First-principles data

When Na2CdSnS4 (space group I-4, #82) (strained +2.25% in shear between [110] and [001]) is calculated with r2SCAN, the strain energy per atom is 0.707 meV atom⁻¹ and the τ is 0.378 GPa.
When Ca3MgO4 (space group Cmmm) (+1.6% uniaxial strain along [001], other dimensions held) is calculated with r²SCAN+D3(BJ), the strain energy per atom is 2.306 meV atom⁻¹ and the uniaxial tensile stress (negative in compression) is 3.625 GPa.
We ran r²SCAN+D3(BJ) on ZrSn2S4Se2 (space group Cm, #8) (under biaxial strain of +1.5% in the (010) plane) and found that its strain energy per atom is 2.367 meV atom⁻¹ and its mean in-plane stress σ∥ (positive = tensile) is 1.004 GPa.
When K2Na2MgZn3P4 (space group Fmm2) (+3% uniaxial strain along [100], other dimensions held) is calculated with LDA, the strain energy per atom is 5.628 meV atom⁻¹ and the uniaxial tensile stress (negative in compression) is 2.858 GPa.
When ordered AlAs0.8Sb0.2 (space group I-4, #82) (+1.6% strain along the [001] axis, no transverse cell relaxation) is calculated with PBEsol, the strain energy per atom is 1.863 meV atom⁻¹ and the uniaxial tensile stress (negative in compression) is 1.601 GPa.
We ran CHGNet 0.3.0+D3(BJ) (machine-learned potential) on chalcopyrite CuGaSe2 (uniaxial strain ∥ [100]: +1.6%) and found that its strain energy per atom is 0.051 meV atom⁻¹ and its uniaxial tensile stress (negative in compression) is 0.222 GPa.
When In4Sn (space group C2/m, #12) (under biaxial strain of +1.5% in the (001) plane) is calculated with HSE06 (remark: doubtful), the strain energy per atom is 2.688 meV atom⁻¹.
We ran PET-OMat-S (machine-learned potential) on HgGa4Sb4Te (space group R3m, #160) (+2% strain along the [11-20] axis, no transverse cell relaxation) and found that its strain energy per atom is 2.676 meV atom⁻¹ and its uniaxial tensile stress (negative in compression) is 1.366 GPa.